First-principles data

With AMSET without the carriers' screening of phonons (r²SCAN's bands fitted to HSE06's, with spin-orbit coupling), we obtain for Tl2ZnSiTe4 in I-42m (temperature: 600, bands: hse06, carriers: holes, doping: 19) a hole mobility at 600 K (AMSET) of 6 cm²/Vs, a second-best-axis μp at 600 K computed with AMSET of 7 cm²/Vs, a relative contribution of polar optical phonons to hole scattering in the pure crystal at 600 K of 97 %, an inverse hole lifetime due to polar phonons in the impurity-free crystal at 600 K of 370.3 per ps, a hole drift mobility μ computed using AMSET at a carrier density of 10¹⁹ cm⁻³ and 600 K of 6 cm²/Vs and a p-type conductivity at p = 10¹⁹ cm⁻³ and 600 K (AMSET) of 10 S/cm.
Calculations on In2SnSe4 in P-3m1 (temperature: 600, bands: hse06, carriers: holes, doping: 19) with AMSET without the carriers' screening of phonons (r²SCAN's bands fitted to HSE06's, with spin-orbit coupling) yield a hole mobility at 600 K (AMSET) of 2 cm²/Vs, a second-best-axis μp at 600 K computed with AMSET of 3 cm²/Vs, a relative contribution of polar optical phonons to hole scattering in the pure crystal at 600 K of 86 %, an inverse hole lifetime due to polar phonons in the impurity-free crystal at 600 K of 290.4 per ps, a hole drift mobility μ computed using AMSET at a carrier density of 10¹⁹ cm⁻³ and 600 K of 2 cm²/Vs and a p-type conductivity at p = 10¹⁹ cm⁻³ and 600 K (AMSET) of 6 S/cm.
With AMSET without the carriers' screening of phonons (r²SCAN's bands fitted to HSE06's, with spin-orbit coupling), we obtain for In4Se3 in Pnnm (temperature: 600, bands: hse06, carriers: holes, doping: 19) a hole mobility at 600 K (AMSET) of 26 cm²/Vs, a second-best-axis μp at 600 K computed with AMSET of 16 cm²/Vs, a relative contribution of polar optical phonons to hole scattering in the pure crystal at 600 K of 95 %, an inverse hole lifetime due to polar phonons in the impurity-free crystal at 600 K of 166.5 per ps, a hole drift mobility μ computed using AMSET at a carrier density of 10¹⁹ cm⁻³ and 600 K of 23 cm²/Vs and a p-type conductivity at p = 10¹⁹ cm⁻³ and 600 K (AMSET) of 37 S/cm.
Calculations on SrY2Te4 in P2/m with AMSET without the carriers' screening of phonons (r²SCAN's bands fitted to HSE06's, with spin-orbit coupling) yield a hole mobility at 600 K (AMSET) of 17 cm²/Vs, a (S²σ)_max for hole doping (AMSET, T = 600 K) of 4.5 μW/(cm K²), a p-type Seebeck coefficient S (10¹⁹ cm⁻³, 600 K, AMSET) of 289 μV K⁻¹, a p-type zT_max at 600 K for an assumed κ_lat of 0.18, a second-best-axis μp at 600 K computed with AMSET of 21 cm²/Vs and an inverse hole lifetime due to polar phonons in the impurity-free crystal at 600 K of 227.1 per ps.
With AMSET without the carriers' screening of phonons (r²SCAN's bands fitted to HSE06's, with spin-orbit coupling), we obtain for sulvanite-type Cu3TaTe4 (temperature: 600, bands: hse06, carriers: holes, doping: 19) a hole mobility at 600 K (AMSET) of 188 cm²/Vs, a second-best-axis μp at 600 K computed with AMSET of 188 cm²/Vs, a relative contribution of polar optical phonons to hole scattering in the pure crystal at 600 K of 86 %, an inverse hole lifetime due to polar phonons in the impurity-free crystal at 600 K of 15.1 per ps, a hole drift mobility μ computed using AMSET at a carrier density of 10¹⁹ cm⁻³ and 600 K of 94 cm²/Vs and a p-type conductivity at p = 10¹⁹ cm⁻³ and 600 K (AMSET) of 151 S/cm.
With AMSET without the carriers' screening of phonons (r²SCAN's bands fitted to HSE06's, with spin-orbit coupling), we obtain for kesterite Cu2ZnSiTe4 (temperature: 600, bands: hse06, carriers: holes, doping: 19) a hole mobility at 600 K (AMSET) of 106 cm²/Vs, a second-best-axis μp at 600 K computed with AMSET of 100 cm²/Vs, a relative contribution of polar optical phonons to hole scattering in the pure crystal at 600 K of 90 %, an inverse hole lifetime due to polar phonons in the impurity-free crystal at 600 K of 30.5 per ps, a hole drift mobility μ computed using AMSET at a carrier density of 10¹⁹ cm⁻³ and 600 K of 72 cm²/Vs and a p-type conductivity at p = 10¹⁹ cm⁻³ and 600 K (AMSET) of 116 S/cm.
Calculations on tetragonal Cu2S (temperature: 600, bands: hse06, carriers: holes, doping: 19) with AMSET without the carriers' screening of phonons (r²SCAN's bands fitted to HSE06's, with spin-orbit coupling) yield a hole mobility at 600 K (AMSET) of 10 cm²/Vs, a second-best-axis μp at 600 K computed with AMSET of 12 cm²/Vs, a relative contribution of polar optical phonons to hole scattering in the pure crystal at 600 K of 87 %, an inverse hole lifetime due to polar phonons in the impurity-free crystal at 600 K of 68.4 per ps, a hole drift mobility μ computed using AMSET at a carrier density of 10¹⁹ cm⁻³ and 600 K of 8 cm²/Vs and a p-type conductivity at p = 10¹⁹ cm⁻³ and 600 K (AMSET) of 13 S/cm.
Calculations on HgIn2Te4 in P-42m (temperature: 600, bands: hse06, carriers: holes, doping: 19) with AMSET without the carriers' screening of phonons (r²SCAN's bands fitted to HSE06's, with spin-orbit coupling) yield a hole mobility at 600 K (AMSET) of 18 cm²/Vs, a second-best-axis μp at 600 K computed with AMSET of 18 cm²/Vs, a relative contribution of polar optical phonons to hole scattering in the pure crystal at 600 K of 91 %, an inverse hole lifetime due to polar phonons in the impurity-free crystal at 600 K of 125.4 per ps, a hole drift mobility μ computed using AMSET at a carrier density of 10¹⁹ cm⁻³ and 600 K of 16 cm²/Vs and a p-type conductivity at p = 10¹⁹ cm⁻³ and 600 K (AMSET) of 26 S/cm.
With AMSET without the carriers' screening of phonons (r²SCAN's bands fitted to HSE06's, with spin-orbit coupling), we obtain for Cd4Sb3As in P2_1 (temperature: 600, bands: hse06, carriers: holes, doping: 19) a hole mobility at 600 K (AMSET) of 119 cm²/Vs, a second-best-axis μp at 600 K computed with AMSET of 105 cm²/Vs, a relative contribution of polar optical phonons to hole scattering in the pure crystal at 600 K of 97 %, an inverse hole lifetime due to polar phonons in the impurity-free crystal at 600 K of 47.0 per ps, a hole drift mobility μ computed using AMSET at a carrier density of 10¹⁹ cm⁻³ and 600 K of 103 cm²/Vs and a p-type conductivity at p = 10¹⁹ cm⁻³ and 600 K (AMSET) of 166 S/cm.
With AMSET without the carriers' screening of phonons (r²SCAN's bands fitted to HSE06's, with spin-orbit coupling), we obtain for ScSbTe3 in Pnma a hole mobility at 600 K (AMSET) of 8 cm²/Vs, a (S²σ)_max for hole doping (AMSET, T = 600 K) of 6.9 μW/(cm K²), a p-type Seebeck coefficient S (10¹⁹ cm⁻³, 600 K, AMSET) of 413 μV K⁻¹, a p-type zT_max at 600 K for an assumed κ_lat of 0.32, a second-best-axis μp at 600 K computed with AMSET of 5 cm²/Vs and an inverse hole lifetime due to polar phonons in the impurity-free crystal at 600 K of 226.1 per ps.
Calculations on TlPb4LaSe6 in I4_1/amd (temperature: 600, bands: hse06, carriers: holes, doping: 19) with AMSET without the carriers' screening of phonons (r²SCAN's bands fitted to HSE06's, with spin-orbit coupling) yield a hole mobility at 600 K (AMSET) of 12 cm²/Vs, a second-best-axis μp at 600 K computed with AMSET of 18 cm²/Vs, a relative contribution of polar optical phonons to hole scattering in the pure crystal at 600 K of 96 %, an inverse hole lifetime due to polar phonons in the impurity-free crystal at 600 K of 264.0 per ps, a hole drift mobility μ computed using AMSET at a carrier density of 10¹⁹ cm⁻³ and 600 K of 12 cm²/Vs and a p-type conductivity at p = 10¹⁹ cm⁻³ and 600 K (AMSET) of 23 S/cm.
Calculations on cinnabar-type HgTe (temperature: 600, bands: hse06, carriers: holes, doping: 19) with AMSET without the carriers' screening of phonons (r²SCAN's bands fitted to HSE06's, with spin-orbit coupling) yield a hole mobility at 600 K (AMSET) of 6 cm²/Vs, a second-best-axis μp at 600 K computed with AMSET of 6 cm²/Vs, a relative contribution of polar optical phonons to hole scattering in the pure crystal at 600 K of 92 %, an inverse hole lifetime due to polar phonons in the impurity-free crystal at 600 K of 252.4 per ps, a hole drift mobility μ computed using AMSET at a carrier density of 10¹⁹ cm⁻³ and 600 K of 6 cm²/Vs and a p-type conductivity at p = 10¹⁹ cm⁻³ and 600 K (AMSET) of 9 S/cm.